DFT results

crystal; symmetry; system; theory; result; experimental value
cubic boron nitride(110); -; 9.0 Å thin film; DFT (LDA); E_vac − E_CBM 4.82 eV; BN (cubic, F-43m): electron affinity -0.3 eV
B2 KCl; Pm-3m; -; DFT (PBEsol); theoretical band gap 5.02 eV; KCl (phase not stated): band gap 8.5 eV (77 K)